First-principles data

1. MnCs₂I₄ (space group P2₁/m, monoclinic): r2SCAN+U+rVV10 Cs 5p electron count per atom (filled states) 6.0, occupied Cs 5p band center relative to the valence band maximum -7.47 eV, Mn 3d electron count per atom (filled states) 5.3, occupied Mn 3d band center relative to the valence band maximum -3.48 eV, I 5p electron count per atom (filled states) 5.6, occupied I 5p band center relative to the valence band maximum -1.25 eV
2. BaNbF6 (space group R-3m): r2SCAN Ba 5p electron count per atom (filled states) 5.9, occupied Ba 5p band center relative to the valence band maximum -13.58 eV, Nb 4d electron count per atom (filled states) 2.5, occupied Nb 4d band center relative to the valence band maximum -5.74 eV, F 2p electron count per atom (filled states) 5.6, occupied F 2p band center relative to the valence band maximum -6.53 eV